First-principles data

Q: What does PBEsol give for WFe2Ni (space group P4/mmm, tetragonal)?
A: The electronic density of states near the Fermi level (within about 0.4 eV) is 0.858 states/eV per atom, the spin polarisation near the Fermi level is -23.10 % and the maximum local spin moment is 0.986 μB.

Task: estimate the HSE12 result for CoPt2Ge4 (space group C2/m, monoclinic).
Answer: electronic density of states near the Fermi level (within about 0.2 eV) 0.215 states/eV per atom

Q: What does r²SCAN+D3(BJ) give for a Te-on-S substitution (site 2 of 3) in W2S3Se (space group P1, triclinic) (site fraction 1/18)?
A: The ΔE_sub is 1.53 eV.

Task: estimate the HSE06 result for a Te-on-Sn substitution in ilmenite-type ZnSnO3 (site fraction 1/8).
Answer: ΔE_sub 3.43 eV

Task: estimate the r2SCAN result for ScPtGa (010) (space group Pnma, orthorhombic) (4.3 Å thick film).
Answer: average distance from each atom to its closest neighbor 2.576 Å, distance between the top and bottom atomic planes of the slab 2.564 Å and shortest interatomic distance 2.547 Å

Task: estimate the HSE06 result for Ru2CoNi2Al5 (110) (space group P4mm, tetragonal) (6.2 Å thick film) (remark: doubtful: it includes the strain energy of another functional's geometry).
Answer: surface energy σ 2.22 J m⁻²

Task: estimate the r2SCAN result for a neutral Ti vacancy (14-fold site) in Ti6V7 (space group R-3m, rhombohedral) (52-atom supercell).
Answer: largest displacement of a host atom 0.921 Å

Q: What does PBEsol give for MgHgI2 (11-20) (space group R-3m, rhombohedral) (6.1 Å thick film)?
A: The CBM depth below vacuum is 2.97 eV.

Q: What does HISS give for a (110) film of Ta2WCu (about 9 Å thick, with Rh for the outermost Cu)?
A: The workfunction is 4.86 eV.

Task: estimate the r²SCAN+SOC result for a neutral Ta vacancy in Ti6Ta2Mo (space group P-3, trigonal) (27-atom simulation cell, with respect to the elemental phases).
Answer: defect formation energy 1.59 eV

Task: estimate the PBEsol result for Ba4LiAg3Cu4As8 (space group I-42m, tetragonal).
Answer: electronic density of states near the Fermi level (within about 0.4 eV) 0.372 states/eV per atom, polycrystalline shear modulus in the Voigt-Reuss-Hill approximation 37.97 GPa, aggregate Young's modulus Y (VRH) 97.05 GPa, E_mix (ref. BaAgCuAs2 and BaLiCuAs2, both P4/nmm) -7.461 meV/atom, Poisson's ratio (Voigt–Reuss–Hill average) 0.278 and longitudinal sound velocity vl (polycrystalline) 4.191 km s⁻¹

Q: What does PET-MAD-S 1.6 (machine-learned potential) give for Sc2AsTe (space group P63/mmc)?
A: The formation energy is -1.55 eV atom⁻¹.

Task: estimate the PBEsol result for CoNiInSb (001) (space group P2_1, monoclinic) (15.3 Å thick film).
Answer: surface energy σ 0.70 J m⁻²

Q: What does HSE06+D3(BJ) give for a neutral S antisite on the W site in WMoS4 (space group P-6m2, hexagonal) (24-atom supercell)?
A: The theoretical HOMO-LUMO gap is 0.351 eV.

Q: What does r2SCAN give for Ti2VMo5 (space group I4/mmm, tetragonal)?
A: The a is 6.256 Å and the c is 6.234 Å.

Q: What does r2SCAN give for a neutral Si antisite on the Ge site (site 1 of 2) in GeSi7 (space group R3m, rhombohedral) (48-atom simulation cell, Ge-rich chemical potentials)?
A: The defect formation energy is -0.05 eV.